DFT results

ωB97M-V//ωB97X-D3(BJ) predicts that Pt(C2H4)(CO)3⁺ → Pt(C2H4)(CO)2⁺ + CO (gas phase) (remark: not checked against measurements) has an energy of dissociation at 0 K of 0.72 eV.

HISS predicts that a threefold-coordinated Ga with a dangling bond, bonded to two As and one O, near the interface of Al2O3 on the Ga-terminated GaAs(001) surface (0.8 Å into the GaAs from interface 1, the upper cation-terminated (001) face of GaAs against Al2O3, total charge 0, reaction: Ga• + H2O → Ga-OH + H) (remark: one path at one site in one model; the released atom ends up bonded, not free; an end point may not be fully relaxed; more than one step, with one saddle converged; not checked against measurements) has a forward activation energy of 0.92 eV.

PBE0-D3(BJ)//ωB97X-D3(BJ) predicts that the gas-phase electron-impact dissociative ionization e + Ga(CF3)3 → Ga(CF3)2⁺ + CF3 + 2e (remark: not checked against measurements) has a thermodynamic threshold (T = 0 K) of 10.64 eV.

optB88-vdW//rev-vdW-DF2 predicts that the reaction Ir(acac)2* → Ir(acac)* + acac* on Si-terminated IrSi(011) (axes b < a < c) (acac: acetylacetonate) (remark: the same calculation in rev-vdW-DF2 missed its lab check) has an intrinsic activation energy of the surface step, from the adsorbed reactant of 0.46 eV.

r2SCAN meta-GGA predicts that F solutes at the coherent Σ3 (112) twin, tilt axis [1-10], in bcc Mo (interstitial, 1.37 solute atoms per nm²) has a closest F-Mo approach of 2.09 angstrom, a Bader charge of the F solute of -0.83 e and a grain boundary expansion relative to the clean boundary, measured along the boundary normal of 0.09 angstrom.

rev-vdW-DF2 gives NH3 on O-precovered Ru(0001) (quarter monolayer, hcp hollows, 2×2 periodicity) (coverage 0.99 per nm², intact) (remark: not checked against measurements) a ΔE_ads (negative means binding) of -1.51 eV.

HISS predicts that Sn substituting for Si (Sn_{Si}) in β-Si3N4 (P63/m) (net spin 0 μB at charge 0 and 1 μB at charge -1) (remark: one charge is never the lowest (negative U); this method missed its lab check) has a (0/-1) CTL above the VBM of 5.93 eV and a (0/-1) CTL below the CBM of 0.69 eV.

r²SCAN with HSE06 band edges gives Ce substituting for Si (Ce_{Si}) in sinoite (Si2ON2) (remark: such peaks were too low in GaN; not checked against measurements) an Eem (radiative h⁺ capture, initial charge -1) of 2.92 eV.

r2SCAN meta-GGA predicts that Li2AgAl (F-43m) (remark: not checked against measurements) has an EPC constant λ of 0.371, a transport lambda from the Eliashberg transport spectral function, 2∫α²_trF(ω)/ω dω of 0.375 and a logarithmic mean phonon energy, ω_log of 19.5 meV.

r2SCAN meta-GGA predicts that AlN (P63mc) (wurtzite structure, in compression along [2-1-10], other stresses relaxed) has a smallest eigenvalue ρv² of the acoustic tensor under 12% compressive strain of 23.0 GPa and a smallest eigenvalue ρv² of the acoustic tensor under 14% compressive strain of -1.9 GPa.

ωB97M-V/C-PCM//B3LYP-D4 predicts that SiF-Si bond cleavage on model Si(111) (corner of a Si10 cage, H caps, etchant: OH⁻, solvent: water) (3 further explicit waters, etchant at 1 mol/L, associative path) (remark: this method missed its lab check; the change with temperature is unreliable) has a log10 of the pseudo-first-order Eyring rate constant per bond in s⁻¹ at 80 °C and 1 mol/L etchant of 3.8.

scalar-relativistic r²SCAN gives an isolated system of one neutral nitrogen atom and one neutral chlorine atom (lowest electronic state found, head-on collision, by centre-of-mass energy) (remark: not checked against measurements) a r_min at 1 eV of 1.236 angstrom, a r_min at 3 eV of 1.185 angstrom, a r_min at 10 eV of 1.075 angstrom, a r_min at 30 eV of 0.930 angstrom, a r_min at 100 eV of 0.736 angstrom and a r_min at 300 eV of 0.519 angstrom.

RPBE-D3//r²SCAN+rVV10 predicts that RuCp2 adsorbed on amorphous Al2O3 with 7.2 OH per nm² (coverage 0.90 per nm², intact) (remark: not checked against measurements; one small patch, and a learned potential made the glass; the surface is metastable, as it has a lower form) has a ΔE_ads (negative means binding) of -0.87 eV.

r2SCAN meta-GGA gives interstitial H in V2AlC (P63/mmc) (another low site, H next to 3 Al and 2 V, 1.67 Å from the nearest ideal Al site) (remark: rough, from a coarse k-mesh) a trace of the relaxation volume tensor of 1.0 Å3.

r²SCAN + Landauer transport predicts that C at the asymmetric 35.4° grain boundary (1 -4 1)/(-11 -4 5) (Σ27) in fcc Cu (lowest arrangement found, 9.83 solute atoms per nm²) (remark: this method missed its lab check on pure metals' clean boundaries; the solute changed the boundary's structure; a lower structure may exist) has a solute contribution to the specific grain boundary resistance of 0.509 fΩ m², an areal resistance of 0.676 fΩ m², an electron reflection coefficient R (mean) of 43.3 % and an area-normalized Landauer conductance of 0.6407 ×10¹⁵ S/m².

transition-state theory on ωB97M-V//r²SCAN+rVV10 predicts that bis(ethylcyclopentadienyl)ruthenium adsorbed on amorphous InGaZnO4 with 6.9×10¹⁴ OH/cm² (1.16 nm² cell) (remark: not checked against measurements; crowded by its periodic images; one patch of a glass that a learned potential made; the slab has a lower form) has an Arrhenius E_des for intact molecular desorption at 250 °C of 1.22 eV, a log10 of the first-order rate constant for molecular desorption in s⁻¹ at 150 °C of 3.3, a log10 of the first-order rate constant for molecular desorption in s⁻¹ at 250 °C of 6.2, a log10 of the first-order rate constant for molecular desorption in s⁻¹ at 350 °C of 8.0 and a log10 of the first-order rate constant for molecular desorption in s⁻¹ at 450 °C of 9.4.

r²SCAN+rVV10 predicts that wurtzite Al0.75Sc0.25N with P on 4.17% of the anion sites (stress-free, one quasi-random Al36Sc12P2N46 cell) has a CN_eff(Al) of 3.9, a mean bond length at Al sites of 1.905 angstrom, a CN_eff(Sc) of 3.9, a mean bond length at Sc sites of 2.092 angstrom, a CN_eff(N) of 3.8 and a mean bond length at N sites of 1.933 angstrom.

HISS predicts that an O vacancy with added 2 H near the interface of amorphous SiO2 on amorphous InGaZnO4 (model 2) (0.5 Å into the amorphous InGaZnO4 from interface 1) (remark: one site in one model; shallow levels aren't counted; the passivant doesn't stay bonded at the defect; a nearby site is lower; a lower state of another sort isn't counted; includes a wider rearrangement of the stack) has a stable charge state at the VBM of amorphous InGaZnO4 of 4 e and a q(EF = E_CBM), a-InGaZnO4 of 0.00 e.

HSE06 on r²SCAN+rVV10 geometries gives α-PbO2-structured TiO2 with 2 Y replacing Ti and 1 vacant O site for every 16 formula units (lowest arrangement found, stress-free) (remark: the same calculation in r2SCAN+rVV10 missed its lab check; the rutile cell is partly reconstructed; the rutile cell can't hold a distortion that may lower it; the α-PbO2-type cell is partly reconstructed; these methods wrongly put other TiO2 phases below rutile; the α-PbO2-type cell's phonons weren't tested) a total energy referenced to the rutile polymorph of -28.8 meV per formula unit.

r²SCAN+rVV10 with HSE06 band edges gives the Cl interstitial (Cl_{i}) in 2H-MoSe2 (remark: a lower state may be missing) a highest stable charge state of 1 e and a minimum stable charge q_min of -1 e.

r²SCAN+rVV10 gives one V atom on a free-standing octahedral (1T) SnS2 monolayer missing one S atom from the upper face and a nearest S atom from the lower face (remark: this method missed its lab check; may not be converged) an ETS − E_free atom for penetration through the sheet of -3.81 eV, a saddle-point energy for V permeation through the sheet, relative to bulk V of 1.10 eV and a transition-state energy for passing through the sheet, relative to an adatom on the pristine sheet of 0.70 eV.

transition-state theory on HSE06-D3(BJ)//r²SCAN+rVV10 gives the etch step (*CH2)SiF2(CH3) + HCl(g) → *CH3 + SiClF2(CH3)(g) (HCl breaking the last Si-C back bond) on hydroxylated α-cristobalite SiO2(101) (4.9 OH/nm², single silanols) (1.63 nm² cell) (remark: r2SCAN+rVV10 missed its lab check on barriers) a log10 of the reaction rate per free site in s⁻¹ from the gas phase at 1 Torr and 25 °C of -22.4, a log10 of the reaction rate per free site in s⁻¹ from the gas phase at 1 Torr and 250 °C of -11.7, a log10 of the reaction rate per free site in s⁻¹ from the gas phase at 1 Torr and 600 °C of -6.0, a log10 of the elementary-step rate constant in s⁻¹ from the adsorbed state at T = 25 °C of -19.7, a log10 of the elementary-step rate constant in s⁻¹ from the adsorbed state at T = 250 °C of -6.0 and a log10 of the elementary-step rate constant in s⁻¹ from the adsorbed state at T = 600 °C of 1.2.

HSE06 (relaxed in HSE06) gives a-InGaZnO (In:Ga:Zn = 1:2:1) with one O atom replaced by N (at an O site originally bonded to Ga at 1.85 Å, Zn at 1.94 Å, In at 2.27 Å) (remark: a learned potential made the glass; not checked against measurements, and a related check on crystals missed; the RPA puts such levels lower in energy; one site in one model) a (+1/-1) CTL below the CBM of 1.11 eV.

r²SCAN+rVV10 gives layered hexagonal (held flat) GaN with compensating vacancies on 4.17% of the cation sites and compensating vacancies on 4.17% of the N sites (stress-free, Ga46N46 cell) a CN_eff(Ga) of 3.6, a mean bond length at Ga sites of 1.940 angstrom, a CN_eff(N) of 3.6 and a mean bond length at N sites of 1.940 angstrom.

r²SCAN-D4//PBE0-D3(BJ) gives the gas-phase reaction TeMe(SiH3) → TeMe + SiH3 (remark: spin-orbit coupling is treated only roughly) a bond dissociation energy at 298 K (as an enthalpy) of 241.7 kJ/mol.

rev-vdW-DF2//r²SCAN+rVV10 gives the reaction HCl(g) → HCl(surface, split or whole) on initially bare rutile SnO2(110), after adsorbing 0.8 HCl per nm² (1.29 nm² cell) (remark: not checked against measurements; sensitive to the slab's thickness) a mean energy change of the reaction on going from zero to this coverage of -2.12 eV.

dielectric-dependent range-separated hybrid r²SCAN gives Sc_Mo defect in a free-standing 2H-MoS2 monolayer (remark: a further charge may be stable) a most positive stable charge state of 1 e and a most negative thermodynamically stable charge of -2 e.

GGA-PBEsol gives the band of the Ge-Si stretch of SiH3 bonded to Ge (mixed with the motion of the slab's own bonds; one mode per cell) at the reacting site after the step SiH3Cl(g) → SiH3* + Cl* (at the two atoms of one dimer (bare Ge and bare Ge)) on H/Si(001)-(2×1) (fully covered apart from the reacting sites) (2.4 nm² cell) (remark: the product may have lower forms) a harmonic frequency ω of 342 cm^-1.

RPBE at r²SCAN's lattice predicts that Si on In's site in bixbyite In2O3 (Ia-3) (charge +1, S6 symmetry) (remark: further local modes may be missing) has an average distance between the defect Si atom and 6 neighboring O atoms of 1.865 angstrom.

HSE06 ΔSCF on r²SCAN geometries gives Sr substituting for Zr (Sr_{Zr}) in monoclinic ZrO2 (charge -2, atom: O with 2 Zr at 1.95 to 2.06 Å and 1 Sr at 2.30 Å, 2.3 Å from the defect) (remark: such values missed their lab check) an O 1s core-level shift relative to the same site in the perfect crystal of -0.93 eV and an O 1s binding energy minus its site-averaged value in the defect-free lattice of -1.18 eV.

transition-state theory on CCSD(T)//PBE0-D3(BJ) gives the gas-phase reaction PH2(iPr) → PH3 + propene (remark: not checked against measurements) a log10(k∞/s⁻¹) at 200 °C of -17.8, a log10(k∞/s⁻¹) at 300 °C of -12.3 and a log10(k∞/s⁻¹) at 400 °C of -8.4.

CCSD(T) with measured sublimation enthalpies and rev-vdW-DF2's formation energy of the solid gives the reaction 3 Ir(CH2CHCH2)3(g) + 5/2 Si2H6(g) → Ir3Si5(s) + 9 CH3CHCH2(g) + 3 H2(g) a reaction enthalpy ΔH at T = 298 K of -12.01 eV.